Calculated properties

crystal  space group  case  functional  remark  result
Bi2BrO4Yb  P4/mmm  neutral O vacancy, 32-atom host supercell, chemical potentials taken from the elemental phases  DFT-r2SCAN  doubtful: the result may have an error that comes from the set-up or the analysis  formation energy -0.31 eV
GeSi6Sn5  Cm  neutral antisite Ge on the Si sublattice (site 3 of 6), supercell size: 36 atoms  DFT-r2SCAN  -  mean outward shift of the defect site's first shell of neighbours 0.037 Å; largest shift of a host atom 0.054 Å
Ca2Ir4InGe3  P-4m2  As substituting for Ge (4-fold site), 16.7% As  DFT-HSE06  -  density of states within about 0.4 eV of the Fermi level 0.342 states/eV per atom
Al3Ni2Pt(10-10) surface  P-3m1  3.6 Å thick  HISS  doubtful  density of states within about 0.2 eV of the Fermi level 0.417 states/eV per atom
BiO8Sc2W  Cmmm  neutral antisite Bi on the Sc sublattice, 24-atom host supercell, chemical potentials taken from the elemental phases  mBEEF  doubtful: it includes the strain energy of another functional's geometry  formation energy 7.38 eV
AgCu2S4Ti  I-42m  substitutional Sb impurity at the S site, 1 out of 16  DFT (LDA)  doubtful: it includes the strain energy of another functional's geometry  substitution energy 1.51 eV
Au2BaSe4Si  I222  neutral antisite Si on the Au sublattice, supercell size: 32 atoms  DFT-HSE06  -  theoretical gap between filled and empty levels 0.699 eV; net spin moment of the cell 1 μB; largest spin moment on one atom 0.146 μB
PdRu4Ti5  P4/mmm  -  DFT-PBEsol  -  formation energy -0.69 eV per atom
Cu3Ir(100) surface  P4/nmm  6.7 Å thick  DFT-r2SCAN  -  work function 4.63 eV
HgI4SnTl2  C2/m  neutral antisite Sn on the I sublattice (4-fold site), supercell size: 24 atoms  DFT-PBEsol  doubtful: the moment doesn't fit the electron count, so bands are partly filled on this k-mesh  net spin moment of the cell 0.666 μB; largest spin moment on one atom 0.157 μB
FNTh(10-10) surface  R-3m  6.9 Å thick  DFT-r2SCAN  -  mean distance to the nearest neighbour 2.286 Å; distance between the film's outermost nuclei 6.337 Å; shortest distance between two atoms 2.019 Å
Al2BaMg5  Immm  substitutional Zn impurity at the Al site, 1 out of 16  r2SCAN+D3(BJ)-ATM  -  substitution energy -0.07 eV
H2MnPCO6  C2/m  -  DFT-HSE06  -  lattice constant a 6.075 Å; lattice constant b 15.08 Å; lattice constant c 5.508 Å
AgBr3ClRb2  Amm2  substitutional Se impurity at the Cl site, 25% Se doping  DFT (LDA)  -  density of states within about 0.4 eV of the Fermi level 0.341 states/eV per atom
Al5FeRu4  P4/mmm  neutral antisite Ru on the Al sublattice (site 1 of 3), 40-atom host supercell, chemical potentials taken from the elemental phases  SevenNet-0 (machine-learned potential)  -  formation energy 2.02 eV
Mo8Ta  I4/mmm  substitutional W impurity at the Mo site (next to 6 Mo and 2 Ta), 1 out of 24  SevenNet-0 (machine-learned potential)  -  substitution energy -0.08 eV
MoN2Ti  P6_3/mmc  substitutional Nb impurity at the Mo site, 1 out of 8  DFT-PBEsol  -  density of states within about 0.4 eV of the Fermi level 0.411 states/eV per atom
ScZn2Zr(110) surface  Fm-3m  9.3 Å thick  DFT (LDA)  -  work function 4.16 eV
Mg2IrInO6  R3  neutral Mg vacancy (site 2 of 2), 40-atom cell, from the pure elements  SevenNet-0+D3(BJ) (machine-learned potential)  not the ground state  formation energy 6.16 eV
half-Heusler CoSnTa  F-43m  -  DFT-HSE06  doubtful: it includes the strain energy of another functional's geometry  formation energy -0.17 eV per atom
Pt4Si3Ti  Cmm2  -  DFT (LDA)  doubtful: the cells may differ in a second way, such as a distortion that only some of them made, so their differences needn't come from the stated change  density of states within about 0.4 eV of the Fermi level 0.468 states/eV per atom
AlPt2Ti  P4/mmm  -  optB88-vdW  -  density of states within about 0.4 eV of the Fermi level 0.711 states/eV per atom
K2SrCd2O4  C2/m  Rb substituting for K, 1 in 6  DFT-r2SCAN  -  lattice constant a 12.68 Å; lattice constant b 3.743 Å; lattice constant c 9.053 Å; mean distance from the doped site to its 5 nearest neighbours 2.837 Å; change in volume per atom 1.226 %
CGeSi2(110) surface  Fmm2  4.9 Å thick  DFT-HSE06  -  theoretical smallest direct gap 0.638 eV
chalcopyrite AlCuS2  -  substitutional Sb impurity at the S site, 1 out of 16  SevenNet-0 (machine-learned potential)  -  substitution energy 2.71 eV
L12 AlPt3  -  substitutional Si impurity at the Al site, 1 out of 8  rev-vdW-DF2  doubtful: it includes the strain energy of another functional's geometry  substitution energy 1.34 eV
GeHfO4  C2/c  substitutional Pb impurity at the Hf site, 1 out of 4  DFT (LDA)  -  theoretical gap between filled and empty levels 1.632 eV
Co3GeNiSi  Pmn2_1  neutral Si vacancy, 24-atom host supercell, chemical potentials taken from the elemental phases  DFT-r2SCAN  -  formation energy 2.54 eV
Ni2GeO4  Fd-3m  Cl substituting for O, 1 in 32  r2SCAN+rVV10  -  substitution energy 3.87 eV
CuBS2  I-42d  Re substituting for Cu, 10% Re  DFT-HSE06  doubtful: differences from other cells or methods may come from unequal k-meshes, smearings or other settings  largest spin moment on one atom 1.304 μB
rock-salt ScSe  -  substitutional Al impurity at the Sc site, 1 out of 16  TM  -  density of states within about 0.4 eV of the Fermi level 0.549 states/eV per atom
Ca2CdPt2(010) surface  Immm  8.7 Å thick  BEEF-vdW  -  density of states within about 0.2 eV of the Fermi level 0.473 states/eV per atom